{"compound": "BaPtAuAl5", "space_group": "Imm2", "method": "r²SCAN", "computed E_g^SOC [eV]": 0.00}
{"compound": "CuNb2Te4", "space_group": "C2/m", "method": "r²SCAN", "computed E_g^SOC [eV]": 0.00}
{"compound": "ScRuIrSn", "space_group": "F-43m", "method": "r²SCAN", "computed E_g^SOC [eV]": 0.00}
{"compound": "Y8ZnTe4Se3", "space_group": "R-3m", "method": "r2SCAN+rVV10", "computed E_g^SOC [eV]": 0.00}
{"compound": "Ba3Mg2Bi2Sb2", "space_group": "C2/m", "method": "HSE", "computed E_g^SOC [eV]": 0.00}
{"compound": "Th4Fe13Sn5", "space_group": "P4/mbm", "method": "r²SCAN", "computed E_g^SOC [eV]": 0.00}
{"compound": "Sc2AuZn", "space_group": "Pmmn", "method": "r²SCAN", "computed E_g^SOC [eV]": 0.00}
{"compound": "Ca4Pt3Ag", "space_group": "Pmm2", "method": "r²SCAN", "computed E_g^SOC [eV]": 0.00}